Calculated properties

formula & symmetry & theory & result \\
\hline
Tl₆TeO₆ & R3̄, No. 148 & r2SCAN shifted to the HSE06 gap & refractive index extrapolated to infinite wavelength 2.57; high-frequency dielectric constant 6.60; RI at 589 nm 2.84; birefringence Δn at long wavelengths 0.046; Δn(589 nm) 0.080; photon energy at which the direct absorption coefficient reaches 1 μm⁻¹ 2.67 eV \\
NaCu(IO₃)₃ & P1̄, No. 2 & r2SCAN shifted to the HSE06 gap & refractive index extrapolated to infinite wavelength 1.89; high-frequency dielectric constant 3.58; RI at 589 nm 1.93; birefringence Δn at long wavelengths 0.091; Δn(589 nm) 0.097; Abbe number Vd 36 \\
Tl4Sc3USe8 & R-3m & r2SCAN+rVV10 shifted to the HSE06 gap & refractive index extrapolated to infinite wavelength 3.11; high-frequency dielectric constant 9.68; RI at 589 nm 2.86; birefringence Δn at long wavelengths 0.176; Δn(589 nm) 0.487; photon energy at which the direct absorption coefficient reaches 1 μm⁻¹ 0.91 eV \\
Na₂TiGeS₅ & Cmc2₁, No. 36 & r2SCAN shifted to the HSE06 gap & refractive index extrapolated to infinite wavelength 2.42; high-frequency dielectric constant 5.83; RI at 589 nm 2.65; birefringence Δn at long wavelengths 0.131; Δn(589 nm) 0.251; photon energy at which the direct absorption coefficient reaches 1 μm⁻¹ 2.57 eV \\
C₄H₅F₂NO₂ & P2₁/c, No. 14 & r2SCAN+rVV10 shifted to the HSE06 gap & refractive index extrapolated to infinite wavelength 1.56; high-frequency dielectric constant 2.45; RI at 589 nm 1.58; birefringence Δn at long wavelengths 0.078; Δn(589 nm) 0.082; Abbe number Vd 68 \\
Na₂(IO₃)(OH) & Pmn2₁, No. 31 & r2SCAN shifted to the HSE06 gap & refractive index extrapolated to infinite wavelength 1.77; high-frequency dielectric constant 3.14; RI at 589 nm 1.81; birefringence Δn at long wavelengths 0.135; Δn(589 nm) 0.147; Abbe number Vd 28 \\
FeTi2O5 & Cmcm & r2SCAN+U shifted to the HSE06 gap & refractive index extrapolated to infinite wavelength 2.27; high-frequency dielectric constant 5.15; RI at 589 nm 2.49; birefringence Δn at long wavelengths 0.139; Δn(589 nm) 0.180; photon energy at which the direct absorption coefficient reaches 1 μm⁻¹ 2.03 eV \\
C₁₆H₁₂N₂O₈Zn & Fdd2, No. 43 & r2SCAN+rVV10 shifted to the HSE06 gap & refractive index extrapolated to infinite wavelength 1.74; high-frequency dielectric constant 3.04; RI at 589 nm 1.79; birefringence Δn at long wavelengths 0.333; Δn(589 nm) 0.373; Abbe number Vd 23 \\